popovite (Cu$_5$O$_2$(AsO$_4$)$_2$) by r²SCAN+U -> modulus of elasticity in shear 45 GPa, elastic modulus (E) 115 GPa
RbCuTeS$_3$ (P2$_1$3, no. 198) by r²SCAN+rVV10 -> modulus of elasticity in shear 5 GPa, elastic modulus (E) 13 GPa
NiPtS$_2$Cl$_2$ (P$\bar{3}$m1, no. 164) by r²SCAN+rVV10 -> modulus of elasticity in shear 22 GPa, elastic modulus (E) 56 GPa
ZnBeTe$_2$ (P3m1, no. 156) by DFT (r2SCAN) -> modulus of elasticity in shear 31 GPa, elastic modulus (E) 78 GPa
LaBiBr$_6$ (P$\bar{6}$, no. 174) by DFT (r2SCAN) -> modulus of elasticity in shear 8 GPa, elastic modulus (E) 22 GPa
Ni$_9$O$_{14}$ (R3, no. 146) by r²SCAN+U -> modulus of elasticity in shear 90 GPa, elastic modulus (E) 234 GPa
Sc$_3$CoGa$_{11}$ (P4/mmm, no. 123) by DFT (r2SCAN) -> modulus of elasticity in shear 51 GPa, elastic modulus (E) 128 GPa
La$_4$PdTe$_4$ (P$\bar{4}$3m, no. 215), no spin by DFT (r2SCAN) -> modulus of elasticity in shear 20.6 GPa, elastic modulus (E) 55.1 GPa
Re3CN (P-3m1) by DFT (r2SCAN) -> modulus of elasticity in shear 229 GPa, elastic modulus (E) 578 GPa
Co$_3$RhSi$_8$ (Pm$\bar{3}$m, no. 221) by DFT (r2SCAN) -> modulus of elasticity in shear 59 GPa, elastic modulus (E) 161 GPa
K6ZnGa4Ge17Si12 (F-43m) by DFT (r2SCAN) -> modulus of elasticity in shear 47 GPa, elastic modulus (E) 114 GPa
ScSnS$_3$ (P3$_1$12, no. 151) by DFT (r2SCAN) -> modulus of elasticity in shear 28 GPa, elastic modulus (E) 68 GPa
Mo$_2$RuAl$_4$B$_2$ (Pmmm, no. 47) by DFT (r2SCAN) -> modulus of elasticity in shear 124 GPa, elastic modulus (E) 308 GPa
Rb$_2$MgGeTe$_4$ (C2/c, no. 15) by r²SCAN+rVV10 -> modulus of elasticity in shear 7 GPa, elastic modulus (E) 18 GPa
Mg$_5$SiO$_4$ (R$\bar{3}$m, no. 166) by DFT (r2SCAN) -> modulus of elasticity in shear 103 GPa, elastic modulus (E) 247 GPa
AgCd$_4$P$_{11}$ (F$\bar{4}$3m, no. 216) by DFT (r2SCAN) -> modulus of elasticity in shear 23 GPa, elastic modulus (E) 61 GPa